First-principles data

* loss of one O atom from adsorbed CH<sub>3</sub>C(O)CHCCH to the Mo(321) surface, leaving CH<sub>3</sub>CCHCCH* and O*: optB88-vdW//rev-vdW-DF2 (remark: the same calculation in rev-vdW-DF2 missed its lab check) activation barrier from the adsorbed reactant 0.40 eV